Computed values

[DFT-PBEsol] Ba2F2BrCl [P21/m], (2,2) superlattice: ε∞ (isotropic average) = 3.224, static refractive index n(0) averaged over directions = 1.796
[DFT-PBE] anatase titanium(IV) oxide: ε∞ (isotropic average) = 6.716; vs expt.: electronic permittivity 6.25 (anatase, at 600 nm)
[PBE+D3(BJ)] 2H-WSe2 [P63/mmc]: ε∞ (isotropic average) = 13.09, static refractive index n(0) averaged over directions = 3.618; vs expt.: refractive index 4.5 (at 589 nm, only one index listed)
[DFT-PBE] Cs2Na2TeS [P21/m], 2 + 2 superlattice: ε∞ (isotropic average) = 4.131, static refractive index n(0) averaged over directions = 2.032